Simulation summary

Crystal, Symmetry, Method, GH [GPa], Modulus of elasticity (Hill average) [GPa], Polycrystalline Poisson's ratio ν (Hill average), Polycrystalline longitudinal sound velocity [km s⁻¹], Transverse elastic wave velocity in the polycrystal [km s⁻¹], Elastic Debye temperature θD [K]
monoclinic PbCd3S4, "Pm, monoclinic", PET-OMat-S+D3(BJ) (machine-learned potential), 7.08, 19.93, 0.407, 2.946, 1.164, 131.4